Simulation summary

Q: What does r²SCAN+U give for monoclinic ZrVO4 in C2/m (for T = 300 K)?
A: The lattice thermal conductivity along the a axis is 6.3 W m⁻¹ K⁻¹, the κ_lat (b axis) is 7.3 W m⁻¹ K⁻¹ and the lattice part of the thermal conductivity along c is 5.1 W m⁻¹ K⁻¹.

Q: What does r²SCAN+rVV10 give for orthorhombic Cd3TeS2 in Fdd2 (for T = 300 K)?
A: The lattice thermal conductivity along the a axis is 2.6 W m⁻¹ K⁻¹, the κ_lat (b axis) is 2.4 W m⁻¹ K⁻¹ and the lattice part of the thermal conductivity along c is 2.8 W m⁻¹ K⁻¹.

Task: estimate the DFT (r2SCAN) result for itsiite (Ba2CaSi4B2O14) (for T = 600 K).
Answer: κL 1.5 W m⁻¹ K⁻¹, isotope-pure lattice thermal conductivity (LTC) 1.5 W m⁻¹ K⁻¹, κ_lat (grain size 100 nm) 1.4 W m⁻¹ K⁻¹, lattice component of thermal diffusivity 0.56 mm²/s, isochoric heat capacity Cv 2.63 MJ/(m³ K) and heat-capacity-weighted anharmonic phonon linewidth as a percentage of frequency 5.7

Q: What does DFT (r2SCAN) give for rhombohedral Ba3Ir2O9 in R-3c (for T = 600 K)?
A: The lattice thermal conductivity along the a axis is 1.1 W m⁻¹ K⁻¹, the κ_lat (b axis) is 1.1 W m⁻¹ K⁻¹ and the lattice part of the thermal conductivity along c is 1.1 W m⁻¹ K⁻¹.

Q: What does DFT (r2SCAN) give for rhombohedral CdGaPS in R3m (for T = 300 K)?
A: The lattice thermal conductivity along the a axis is 20 W m⁻¹ K⁻¹, the κ_lat (b axis) is 20 W m⁻¹ K⁻¹ and the lattice part of the thermal conductivity along c is 16 W m⁻¹ K⁻¹.

Task: estimate the DFT (r2SCAN) result for monoclinic AuSbO4 in Cc (for T = 600 K).
Answer: κL 4.0 W m⁻¹ K⁻¹, isotope-pure lattice thermal conductivity (LTC) 4.0 W m⁻¹ K⁻¹, κ_lat (grain size 100 nm) 3.0 W m⁻¹ K⁻¹, lattice component of thermal diffusivity 1.3 mm²/s, isochoric heat capacity Cv 3.15 MJ/(m³ K) and heat-capacity-weighted anharmonic phonon linewidth as a percentage of frequency 3.8

Q: What does DFT (r2SCAN) give for MgSn2O5 in Cmcm (at 600 K)?
A: The lattice thermal conductivity along the a axis is 5.2 W m⁻¹ K⁻¹, the κ_lat (b axis) is 4.5 W m⁻¹ K⁻¹ and the lattice part of the thermal conductivity along c is 5.0 W m⁻¹ K⁻¹.

Task: estimate the DFT (r2SCAN) result for monoclinic Cu2B2SeS3 in C2 (for T = 600 K).
Answer: κL 4.1 W m⁻¹ K⁻¹, isotope-pure lattice thermal conductivity (LTC) 4.1 W m⁻¹ K⁻¹, κ_lat (grain size 100 nm) 2.4 W m⁻¹ K⁻¹, lattice component of thermal diffusivity 1.5 mm²/s, isochoric heat capacity Cv 2.64 MJ/(m³ K) and heat-capacity-weighted anharmonic phonon linewidth as a percentage of frequency 3.6

Q: What does r²SCAN+rVV10 give for orthorhombic SrCaZnAs2 in Cmc21 (for T = 300 K)?
A: The lattice thermal conductivity along the a axis is 3.5 W m⁻¹ K⁻¹, the κ_lat (b axis) is 1.9 W m⁻¹ K⁻¹ and the lattice part of the thermal conductivity along c is 2.4 W m⁻¹ K⁻¹.

Task: estimate the DFT (r2SCAN) result for tetragonal CaAu2F8 in P4/mcc (for T = 300 K).
Answer: κL 1.5 W m⁻¹ K⁻¹, isotope-pure lattice thermal conductivity (LTC) 1.5 W m⁻¹ K⁻¹, κ_lat (grain size 100 nm) 1.3 W m⁻¹ K⁻¹, lattice component of thermal diffusivity 0.71 mm²/s, isochoric heat capacity Cv 2.16 MJ/(m³ K) and heat-capacity-weighted anharmonic phonon linewidth as a percentage of frequency 4.6

Q: What does DFT (r2SCAN) give for rhombohedral potassium metaantimonate (KSbO3) in R-3 (for T = 600 K)?
A: The κL is 3.2 W m⁻¹ K⁻¹, the isotope-pure lattice thermal conductivity (LTC) is 3.2 W m⁻¹ K⁻¹, the κ_lat (grain size 100 nm) is 2.5 W m⁻¹ K⁻¹, the lattice component of thermal diffusivity is 1.3 mm²/s, the isochoric heat capacity Cv is 2.50 MJ/(m³ K) and the heat-capacity-weighted anharmonic phonon linewidth as a percentage of frequency is 3.6.

Q: What does r²SCAN+rVV10 give for orthorhombic Ca2MgAs2 in Cmc21 (for T = 300 K)?
A: The lattice thermal conductivity along the a axis is 4.1 W m⁻¹ K⁻¹, the κ_lat (b axis) is 2.5 W m⁻¹ K⁻¹ and the lattice part of the thermal conductivity along c is 3.0 W m⁻¹ K⁻¹.

Task: estimate the DFT (r2SCAN) result for rhombohedral Mg2InSbO6 in R3 (for T = 300 K).
Answer: lattice thermal conductivity along the a axis 11 W m⁻¹ K⁻¹, κ_lat (b axis) 11 W m⁻¹ K⁻¹ and lattice part of the thermal conductivity along c 12 W m⁻¹ K⁻¹

Q: What does r²SCAN+U give for orthorhombic Cr3BO6 in Pnma (for T = 300 K)?
A: The κL is 35 W m⁻¹ K⁻¹, the isotope-pure lattice thermal conductivity (LTC) is 35 W m⁻¹ K⁻¹, the κ_lat (grain size 100 nm) is 15 W m⁻¹ K⁻¹, the lattice component of thermal diffusivity is 12 mm²/s, the isochoric heat capacity Cv is 2.87 MJ/(m³ K) and the heat-capacity-weighted anharmonic phonon linewidth as a percentage of frequency is 0.56.

Task: estimate the r²SCAN+U result for BaCo2Si2O7 in C2/c (at 300 K).
Answer: κL 1.7 W m⁻¹ K⁻¹, isotope-pure lattice thermal conductivity (LTC) 1.7 W m⁻¹ K⁻¹, κ_lat (grain size 100 nm) 1.4 W m⁻¹ K⁻¹, lattice component of thermal diffusivity 0.77 mm²/s, isochoric heat capacity Cv 2.21 MJ/(m³ K) and heat-capacity-weighted anharmonic phonon linewidth as a percentage of frequency 3.0

Q: What does DFT (r2SCAN) give for infinite-layer SrCuO2 (for T = 300 K)?
A: The lattice thermal conductivity along the a axis is 12 W m⁻¹ K⁻¹, the κ_lat (b axis) is 12 W m⁻¹ K⁻¹ and the lattice part of the thermal conductivity along c is 6.2 W m⁻¹ K⁻¹.

Task: estimate the DFT (r2SCAN) result for orthorhombic dicalcium cuprate (Ca2CuO3) in Immm (for T = 300 K).
Answer: lattice thermal conductivity along the a axis 8.9 W m⁻¹ K⁻¹, κ_lat (b axis) 12 W m⁻¹ K⁻¹ and lattice part of the thermal conductivity along c 9.4 W m⁻¹ K⁻¹

Task: estimate the r²SCAN+rVV10 result for CdAlAsSe in R3m (at 300 K).
Answer: κL 11 W m⁻¹ K⁻¹, isotope-pure lattice thermal conductivity (LTC) 11 W m⁻¹ K⁻¹, κ_lat (grain size 100 nm) 6.2 W m⁻¹ K⁻¹, lattice component of thermal diffusivity 7.4 mm²/s, isochoric heat capacity Cv 1.52 MJ/(m³ K) and heat-capacity-weighted anharmonic phonon linewidth as a percentage of frequency 0.92

Q: What does DFT (r2SCAN) give for double perovskite Sr2TmRuO6 (for T = 600 K)?
A: The lattice thermal conductivity along the a axis is 1.8 W m⁻¹ K⁻¹, the κ_lat (b axis) is 1.9 W m⁻¹ K⁻¹ and the lattice part of the thermal conductivity along c is 1.9 W m⁻¹ K⁻¹.

Q: What does r²SCAN+rVV10 give for HIO3 in P212121 (at 300 K)?
A: The lattice thermal conductivity along the a axis is 1.7 W m⁻¹ K⁻¹, the κ_lat (b axis) is 2.6 W m⁻¹ K⁻¹ and the lattice part of the thermal conductivity along c is 2.2 W m⁻¹ K⁻¹.

Task: estimate the r²SCAN+rVV10 result for ZrS2 in R-3m (at 300 K).
Answer: κL 11 W m⁻¹ K⁻¹, isotope-pure lattice thermal conductivity (LTC) 11 W m⁻¹ K⁻¹, κ_lat (grain size 100 nm) 5.9 W m⁻¹ K⁻¹, lattice component of thermal diffusivity 6.9 mm²/s, isochoric heat capacity Cv 1.60 MJ/(m³ K) and heat-capacity-weighted anharmonic phonon linewidth as a percentage of frequency 5.0
When ZrS2 (P-3m1) is measured, the thermal conductivity is 2.22 W/(m K).

Q: What does DFT (r2SCAN) give for rhombohedral Cu3NbTeSe3 in R3m (for T = 300 K)?
A: The lattice thermal conductivity along the a axis is 4.6 W m⁻¹ K⁻¹, the κ_lat (b axis) is 4.6 W m⁻¹ K⁻¹ and the lattice part of the thermal conductivity along c is 5.0 W m⁻¹ K⁻¹.

Task: estimate the r²SCAN+U result for trigonal BaCaFe4O8 in P-31m (for T = 300 K).
Answer: κL 2.6 W m⁻¹ K⁻¹, isotope-pure lattice thermal conductivity (LTC) 2.6 W m⁻¹ K⁻¹, κ_lat (grain size 100 nm) 2.1 W m⁻¹ K⁻¹, lattice component of thermal diffusivity 1.1 mm²/s, isochoric heat capacity Cv 2.33 MJ/(m³ K) and heat-capacity-weighted anharmonic phonon linewidth as a percentage of frequency 3.7

Task: estimate the DFT (r2SCAN) result for rhombohedral neodymium aluminium borate (NdAl3(BO3)4) in R32 (for T = 600 K).
Answer: lattice thermal conductivity along the a axis 5.3 W m⁻¹ K⁻¹, κ_lat (b axis) 5.3 W m⁻¹ K⁻¹ and lattice part of the thermal conductivity along c 4.6 W m⁻¹ K⁻¹

Q: What does DFT (r2SCAN) give for orthorhombic Gd3InO6 in Cmc21 (for T = 600 K)?
A: The κL is 2.3 W m⁻¹ K⁻¹, the isotope-pure lattice thermal conductivity (LTC) is 2.3 W m⁻¹ K⁻¹, the κ_lat (grain size 100 nm) is 1.8 W m⁻¹ K⁻¹, the lattice component of thermal diffusivity is 0.83 mm²/s, the isochoric heat capacity Cv is 2.73 MJ/(m³ K) and the heat-capacity-weighted anharmonic phonon linewidth as a percentage of frequency is 4.8.

Q: What does DFT (r2SCAN) give for monoclinic Sr2Pd3O8 in C2/m (for T = 600 K)?
A: The lattice thermal conductivity along the a axis is 4.4 W m⁻¹ K⁻¹, the κ_lat (b axis) is 6.5 W m⁻¹ K⁻¹ and the lattice part of the thermal conductivity along c is 6.8 W m⁻¹ K⁻¹.

Q: What does DFT (r2SCAN) give for rhombohedral In3O3N in R-3m (for T = 600 K)?
A: The κL is 8.7 W m⁻¹ K⁻¹, the isotope-pure lattice thermal conductivity (LTC) is 8.7 W m⁻¹ K⁻¹, the κ_lat (grain size 100 nm) is 4.7 W m⁻¹ K⁻¹, the lattice component of thermal diffusivity is 3.1 mm²/s, the isochoric heat capacity Cv is 2.84 MJ/(m³ K) and the heat-capacity-weighted anharmonic phonon linewidth as a percentage of frequency is 3.3.

Q: What does r²SCAN+rVV10 give for tetragonal barium aluminum sulfide (BaAl2S4) in I422 (for T = 600 K)?
A: The κL is 2.4 W m⁻¹ K⁻¹, the isotope-pure lattice thermal conductivity (LTC) is 2.5 W m⁻¹ K⁻¹, the κ_lat (grain size 100 nm) is 2.1 W m⁻¹ K⁻¹, the lattice component of thermal diffusivity is 1.5 mm²/s, the isochoric heat capacity Cv is 1.58 MJ/(m³ K) and the heat-capacity-weighted anharmonic phonon linewidth as a percentage of frequency is 3.4.

Q: What does DFT (r2SCAN) give for ferroelectric orthorhombic zirconium(IV) oxide (for T = 600 K)?
A: The lattice thermal conductivity along the a axis is 4.4 W m⁻¹ K⁻¹, the κ_lat (b axis) is 4.1 W m⁻¹ K⁻¹ and the lattice part of the thermal conductivity along c is 5.0 W m⁻¹ K⁻¹.

Q: What does DFT (r2SCAN) give for ZrRhBi in F-43m (at 300 K)?
A: The κL is 13 W m⁻¹ K⁻¹, the isotope-pure lattice thermal conductivity (LTC) is 13 W m⁻¹ K⁻¹, the κ_lat (grain size 100 nm) is 6.5 W m⁻¹ K⁻¹, the lattice component of thermal diffusivity is 7.1 mm²/s, the isochoric heat capacity Cv is 1.81 MJ/(m³ K) and the heat-capacity-weighted anharmonic phonon linewidth as a percentage of frequency is 0.54.

Task: estimate the r²SCAN+rVV10 result for rhombohedral ordered Hf0.25Zr0.75S2 in R-3m (for T = 300 K).
Answer: κL 7.5 W m⁻¹ K⁻¹, isotope-pure lattice thermal conductivity (LTC) 7.5 W m⁻¹ K⁻¹, κ_lat (grain size 100 nm) 3.7 W m⁻¹ K⁻¹, lattice component of thermal diffusivity 4.7 mm²/s, isochoric heat capacity Cv 1.60 MJ/(m³ K) and heat-capacity-weighted anharmonic phonon linewidth as a percentage of frequency 4.5

Task: estimate the DFT (r2SCAN) result for LaYZn2As2O2 in P4mm (at 600 K).
Answer: lattice thermal conductivity along the a axis 3.1 W m⁻¹ K⁻¹, κ_lat (b axis) 3.1 W m⁻¹ K⁻¹ and lattice part of the thermal conductivity along c 1.1 W m⁻¹ K⁻¹